GGA-PBE run on tetragonal V2Pb3O7 (I4/mmm) (remark: doubtful: it includes the strain energy of another functional's geometry) finished: formation energy = -1.72 eV/atom